Computed values

Formula & Space group & System & Theory & Remark & Substitution energy E$_{sub}$ [eV] \\
\hline
AcRhH$_6$ & R$\bar{3}$m & Rh-site Co (Co$_{\mathrm{Rh}}$), site fraction 1/4 & SevenNet-l3i5+D3(BJ) (machine-learned potential) & - & 0.46 \\
BiGaO$_3$ & Pmc2$_1$ & Bi-site Sn (Sn$_{\mathrm{Bi}}$), site fraction 1/6 & PBEsol & - & 0.59 \\
Ba2Ag3GaAl4 & C222 & Sr substituting for Ba, 1 in 6 & BEEF-vdW & doubtful: it includes the strain energy of another functional's geometry & -0.06 \\
YRhBC & P4/nmm & C-site Si (Si$_{\mathrm{C}}$), site fraction 1/8 & TM & doubtful: it includes the strain energy of another functional's geometry & 0.06 \\
AuAg3In & R3m & Pb substituting for In, 1 in 7 & r²SCAN & - & 0.48 \\
Nb$_4$CuSi & P4/mcc & Cu-site Pt (Pt$_{\mathrm{Cu}}$), site fraction 1/4 & PET-MAD-S 1.6 (machine-learned potential) & - & -1.62 \\
YSc$_7$N$_8$ & Pmmm & Sc-site Ti (Ti$_{\mathrm{Sc}}$) (site 3 of 4), site fraction 1/14 & r²SCAN+D3(BJ) & - & 0.60 \\
NbMo3S3Se5 & Cm & Bi substituting for S (next to 2 Mo and 1 Nb), 1 in 6 & PET-OMat-S (machine-learned potential) & doubtful: it includes the strain energy of another functional's geometry & 2.10 \\
Ca3Au2Zn2Sb4 & P-3m1 & Mg substituting for Ca (12-fold site), 1 in 9 & PET-OMat-S (machine-learned potential) & - & 1.99 \\
In$_6$AlSb$_7$ & Cm & In-site Pb (Pb$_{\mathrm{In}}$) (site 4 of 6), site fraction 1/18 & r²SCAN & - & 1.09 \\
VTi$_3$C$_3$N & R3m & N-site O (O$_{\mathrm{N}}$), site fraction 1/4 & r²SCAN & - & -1.81 \\
L12 Fe$_3$Ga & - & Ga-site Hg (Hg$_{\mathrm{Ga}}$), site fraction 1/8 & r²SCAN+rVV10 & - & 1.90 \\
Mg$_4$AuSn & R$\bar{3}$m & Mg-site Zn (Zn$_{\mathrm{Mg}}$) (10-fold site), site fraction 1/16 & HSE06 & - & 0.42 \\
ordered Ba$_{0.5}$Ca$_{0.5}$S & P6$_3$/mmc & Ca-site Y (Y$_{\mathrm{Ca}}$), site fraction 1/8 & optB88-vdW & doubtful: it includes the strain energy of another functional's geometry & 0.36 \\
Sn$_2$GeSi$_3$N$_8$ & C2/m & Si-site Al (Al$_{\mathrm{Si}}$) (6-fold site), site fraction 1/6 & r²SCAN & - & 0.02 \\
A15 Cr & - & substitutional Mo (Mo$_{\mathrm{Cr}}$) (14-fold site), site fraction 1/32 & N12 & doubtful: it includes the strain energy of another functional's geometry & 0.40 \\
SrBiO$_3$ & C2/c & Bi-site As (As$_{\mathrm{Bi}}$) (site 2 of 2), site fraction 1/8 & rev-vdW-DF2 & doubtful: it includes the strain energy of another functional's geometry & -0.36 \\
ordered In$_{0.5}$Ga$_{0.5}$Se & P3m1 & Se-site Br (Br$_{\mathrm{Se}}$) (site 4 of 4), site fraction 1/16 & LDA & doubtful: it includes the strain energy of another functional's geometry & 0.24 \\
wolframite-type ScNbO$_4$ & P2/c & Nb-site Ag (Ag$_{\mathrm{Nb}}$), site fraction 1/4 & HSE06 & - & 13.77 \\
Zr$_5$Si$_4$ & P6$_3$/mcm & Si-site As (As$_{\mathrm{Si}}$) (13-fold site), site fraction 1/16 & vdW-DF-cx & doubtful: it includes the strain energy of another functional's geometry & -0.71 \\
La$_2$Pd$_6$B & R$\bar{3}$m & B-site Al (Al$_{\mathrm{B}}$), site fraction 1/4 & r²SCAN+D3(BJ) & - & -1.12 \\
YB$_6$ & Pm$\bar{3}$m & Y-site Ru (Ru$_{\mathrm{Y}}$), site fraction 1/8 & PET-OMat-S (machine-learned potential) & - & 4.52 \\
Ba2CaAl2As4 & P-1 & Ge substituting for Al, 1 in 8 & PBEsol & doubtful & 1.25 \\
K$_2$NaInP$_2$ & C2/c & P-site Se (Se$_{\mathrm{P}}$), site fraction 1/8 & r²SCAN & doubtful: it includes the strain energy of another functional's geometry & -0.52 \\